Task: estimate the HSE06 on r2SCAN geometries result for an O atom (of a hydroxyl; neighbours Zn at 2.02 Å (which has 4 O), Zn at 2.05 Å (4 O), In at 2.30 Å (6 O); H at 0.993 Å; 0.99 Å from the defect) at interstitial H (charge +1; as a hydroxyl; nearest metals Zn at 2.3 Å, Zn at 2.4 Å, In at 2.7 Å, In at 2.8 Å and Ga at 2.9 Å) in amorphous multicomponent oxide with In, Ga and Zn cations in a mole ratio of 4:2:3 (remark: such values missed their lab check; a learned potential made the glass; the structure isn't a minimum in HSE06; includes a lasting rearrangement of the glass).
Answer: ¹⁷O QCC (C_Q) -3.87 MHz and quadrupolar asymmetry 0.56

Task: estimate the scalar-relativistic r2SCAN result for an isolated pair of neutral Cr and Tl atoms (lowest electronic state found, relative to the separate atoms) (remark: not checked against measurements).
Answer: E_int at R = 0.3 Å 10732.8 eV, E_int at R = 0.35 Å 7135.7 eV, E_int at R = 0.4 Å 4862.8 eV, E_int at R = 0.45 Å 3431.2 eV, E_int at R = 0.5 Å 2491.4 eV and E_int at R = 0.6 Å 1368.2 eV

Task: estimate the LAK on r2SCAN geometries result for an O atom (bonded to 3 In; 3.97 Å from the defect) at interstitial H (charge -1; as a hydroxyl; nearest metals In at 2.4 Å, In at 2.7 Å, In at 2.7 Å, In at 2.7 Å and In at 2.8 Å) in amorphous In-Zn oxide (In:Zn = 5:1) (remark: such values missed their lab check; a learned potential made the glass; it may ionize in a larger cell; metals trap two of the electrons, and in HSE06 such forms are almost never as stable as charge +1).
Answer: ¹⁷O QCC (C_Q) 5.00 MHz

Task: estimate the r2SCAN+rVV10//rev-vdW-DF2 result for Zn(C2H5)(acac) adsorbed on Cu(111) (acac: acetylacetonate) (remark: the same calculation in rev-vdW-DF2 missed its lab check).
Answer: adsorbate binding energy (negative = attractive) -1.68 eV and ΔEf [Zn(s), CH₄(g), H₂O(g), H₂(g) reference] 6.19 eV

Task: estimate the ωB97M-V/C-PCM//B3LYP-D4 with no outer waters result for the binding of the C₂H₃O₂⁻ anion to [Fe(C₂H₃O₂)(H₂O)₅]²⁺ yielding [Fe(C₂H₃O₂)₂(H₂O)₄]⁺ + H₂O in water (ligand, in any protonation state: acetate) (remark: the same calculation in ωB97M-V/SMD missed its lab check).
Answer: log10 K_assoc at T = 25 °C 19.2

Q: What does transition-state theory on optB88-vdW//r2SCAN+rVV10 give for the reaction EtOH → OEt* + H* (by O-H scission; EtOH = ethanol) on Cu₂O(100) slab with 5.6 bridge-bonded OH per nm² (native Cu oxide model) (in-plane cell area 1.43 nm², pressure of the gas 10 Pa) (remark: r2SCAN+rVV10 missed its lab check on sticking probabilities; with estimated vibrations)?
A: The lg(k/s⁻¹) for the reaction starting from the adsorbed state, 250 °C is 5.6.

Q: What does PBE0-D3(BJ)/SMD//B3LYP-D4 with no outer waters give for the aqueous conversion of [CoCl(OH)(H2O)4]⁺ (octahedral, singlet) to [CoCl(OH)(H2O)4]⁺ (octahedral, quintet) (remark: not checked against measurements; a closed shell was kept, though an open one is lower; a species may have a lower form)?
A: The standard Gibbs energy difference (products − reactants) at 25 °C is -28.4 kJ/mol.

Q: What does hybrid DFT (HSE06) give for an O vacancy with 2 N in place of 2 O beside it near the interface of amorphous Al₂O₃ on amorphous InGaZnO₄ (a-InGaZnO₄ side of interface 1, d = 1.5 Å) (remark: one site in one model; a nearby site is lower; a lower state of another sort isn't counted; a lower structure may be missing; not checked against measurements)?
A: The passivation reaction energy (exothermic negative), chemical potentials from N₂ and O₂ molecules, Fermi level at midgap of amorphous InGaZnO₄ is 7.53 eV.

Task: estimate the hybrid DFT (HSE06) result for a near-interface N vacancy in SiO₂/Si₃N₄ (d = 3.1 Å from interface 1 into a-Si₃N₄, local coordination 3 × Si) (remark: one site in one model).
Answer: net spin moment, q = +2 1 Bohr magnetons, shortest distance between Si atoms on opposite sides of the vacancy, charge state +2 3.92 Å and Hirshfeld spin population of the most spin-polarized atom, Si, charge state +2 0.57 Bohr magnetons

Q: What does CCSD(T)//ωB97X-D3(BJ) give for O⁻ production by DEA to gas-phase MoO₂I with MoOI as the neutral fragment (remark: not checked against measurements; some of this molecule's thresholds have a large triples correction)?
A: The thermodynamic threshold (T = 0 K) is 4.95 eV.

Q: What does PW6B95-D3(BJ)//ωB97X-D3(BJ) give for the reactant complex of the gas-phase abstraction Nb((CH3)3CN)(N(CH3)2)3 + H → Nb(CH3C(CH2)(CH3)N)(N(CH3)2)3 + H2 (doublet) (remark: not checked against measurements)?
A: The relative enthalpy at 298 K (vs. separated reactants) is -42.9 kJ/mol.

Q: What does ωB97X-D3(BJ) give for the silyl-transfer reaction RhH(CO)₄ + Si₂H₆ → Rh(SiH₃)(CO)₄ + SiH₄ in the gas phase?
A: The entropy of reaction at 298 K and 1 bar is -18.8 J/(mol K) and the zero-point energy correction to the reaction enthalpy is 0.2 kJ/mol.

Task: estimate the HSE06-D3(BJ)//r2SCAN+rVV10 result for the reaction PH3(g) → PH2* + H* (dissociative adsorption) at two neighbouring atoms of a step's edge (bare Si and bare Si) on Si(001)-(2×1) with SB steps lacking rebonded edge atoms and H passivation away from the reaction site (4.73 nm² slab cell) (remark: r2SCAN+rVV10 missed its lab check on barriers; a spin crossing wasn't calculated).
Answer: energy barrier measured from the adsorbed state 0.12 eV, transition-state energy relative to the separated reactants -1.02 eV and activation energy of the reverse reaction 1.56 eV

Task: estimate the hybrid DFT (HSE06) result for V_O + H near the interface of a-HfO₂ on a-InGaZnO₄ (a-InGaZnO₄ side of interface 1, d = 1.0 Å) (remark: one site in one model; shallow levels aren't counted; the passivant doesn't stay bonded at the defect; includes a wider rearrangement of the stack).
Answer: thermodynamically stable charge state for all Fermi levels in the gap of amorphous InGaZnO₄ 3 e

Q: What does LAK + Boltzmann transport with a constant mean free path give for CaRh6As4 (P-6m2) (r2SCAN structure) (remark: the same calculation in r2SCAN missed its lab check)?
A: The ordinary Hall coefficient for B ∥ a and ωcτ ≪ 1 at 295 K (RH < 0 for electrons) is -1.02 ×10⁻¹⁰ m³/C, the RH (ordinary, B → 0, B ∥ c, T = 295 K, negative if electron-like) is 1.94 ×10⁻¹⁰ m³/C and the ordinary ⟨RH⟩ (295 K, B → 0, orientation average) is -0.035 ×10⁻¹⁰ m³/C.

Task: estimate the PBE0-D3(BJ)//ωB97X-D3(BJ) result for the gas-phase dissociation CuCl(CNMe) → Cu(CNMe) + Cl (CNMe: methyl isocyanide) (remark: not checked against measurements).
Answer: bond dissociation energy (BDE) at 0 K 5.19 eV

Q: What does DFT (r2SCAN) give for 4H-SiC (P63mc) with Bi on 6.25% of the C sites (3.0×10²¹ cm⁻³) (periodic array of neutral dopants, site beside 4 Si (hexagonal), at the undoped r2SCAN lattice, site symmetry 3m) (remark: not checked against measurements; another form is close in energy, and other methods may prefer it)?
A: The mean NN distance dNN of Bi is 2.363 Å, the shortest nearest-neighbour bond length at the bismuth atom is 2.344 Å, the maximum nearest-neighbor (NN) distance d_max of Bi is 2.369 Å, the distance of Bi from the ideal lattice position is 0.04 Å, the M_tot per dopant is 0.51 Bohr magnetons and the avg. NN bond length of the replaced host atom (undoped) is 1.886 Å.

Q: What does PBEsol ΔSCF on r2SCAN+rVV10 geometries give for an S atom (in C12H15HfS; bonded to H and Hf; accepting 2 H bonds from O) of the adsorbed product of the step O-Hf(MeCp)2(OMe)* + H2S → O-Hf(MeCp)2(SH)* + MeOH (earlier: Hf(MeCp)2Me(OMe) binds at O-H and loses Me as CH4) on α-cristobalite SiO2(101) with 4.9 single silanols per nm² (coverage 0.61 per nm²) (remark: not checked against measurements; the product may have lower forms)?
A: The sulfur 2p3/2 core-electron binding energy shift (ΔCEBE) from S bonded to 2 H in gaseous H₂S is -2.26 eV.

Q: What does HSE06 ΔSCF give for a Si atom (bonded to 4 O at 1.59 to 1.77 Å; 1.7 Å from the defect's centre; 3.4 Å into the amorphous Si4O5N2 from the interface) at an N vacancy (charge +1; 3.7 Å into the amorphous Si4O5N2 from the interface) in a stack of Si4O5N2 on Si(001) (remark: atoms' shifts narrowly missed their lab check; one small model of the interface; atoms move off their sites; the frozen core made Si's shifts 12% too large in test molecules)?
A: The Si 2p BE shift vs. the same atom without the defect is 1.74 eV.

Task: estimate the DFT (r2SCAN) result for Pd₃Te₂ (Cmcm) (r²SCAN meta-GGA geometry, axes labelled b, c, a from longest to shortest).
Answer: areal ballistic conductance for transport normal to the (111) plane 0.620 ×10¹⁵ S/m²

Q: What does DFT (r2SCAN) give for a Ga atom (neighbours O at 1.89, 1.91, 1.97 and 2.07 Å; H at 1.60 Å; nearest metal Ga at 2.93 Å; 1.6 Å from the defect) at an O vacancy holding two H (charge 0; as two H on metals; the missing O was bonded to 3 Ga; nearest metals Ga at 1.7 Å, Ga at 1.9 Å, Ga at 2.1 Å, Ga at 2.9 Å and Ga at 3.2 Å) in amorphous form of Ga₂O₃ (remark: such values missed their lab check; a learned potential made the glass)?
A: The ⁷¹Ga quadrupolar coupling constant C_Q is -19.2 MHz and the quadrupolar asymmetry is 0.49.

Task: estimate the r2SCAN+rVV10 result for a surface Ir atom (bonded to 9 Ir, and to Cl and Hf of the adsorbate; 0.1 Å above the adsorbate-free surface's top heavy atom) beside intact adsorbed HfCl4 on adsorbate-free Ir (111) facet (at a coverage of 0.98/nm²).
Answer: shortest Ir-Ir bond distance 2.68 Å, maximum Ir–Ir bond length 2.84 Å, iridium–chlorine bond distance to the adsorbate 2.47 Å and iridium–hafnium bond distance to the adsorbate 3.02 Å

Task: estimate the DFT (r2SCAN) result for interstitial H (charge 0; as H on metal; nearest metals Zn at 1.8 Å, Zn at 1.8 Å, Zn at 2.4 Å, Zn at 3.0 Å and Zn at 3.1 Å) in amorphous In-Zn-O with In:Zn = 1:3 (remark: not checked against measurements; a learned potential made the glass; the structure isn't a minimum in HSE06; this form is never the stable one in HSE06).
Answer: RMS field spread σB of the whole In, Ga and H EPR hyperfine pattern about its center of gravity 13.5 mT, rms width of the whole ESR spectrum from In, Ga and H hyperfine coupling with the dominant nucleus omitted 5.7 mT and spin participation number divided by the number of atoms in the cell (N ≈ 150) 0.058

Q: What does LAK ΔSCF on r2SCAN geometries give for an O atom (neighbours Zn at 1.93 Å (which has 4 O), Ga at 1.96 Å (4 O), Zn at 2.01 Å (5 O), In at 2.21 Å (6 O); 2.51 Å from the defect) at interstitial H (charge -1; as H on metal; nearest metals Ga at 1.7 Å, Zn at 1.7 Å, Zn at 2.8 Å, Ga at 3.1 Å and Zn at 3.2 Å) in amorphous InGaZnO4 (remark: not checked against measurements; a learned potential made the glass; usually not the lowest form at this charge; without the cell's charged background, about 0.2 eV higher per unit of positive charge)?
A: The O 1s XPS binding energy shift vs. the mean over O atoms in the defect-free film is -0.57 eV.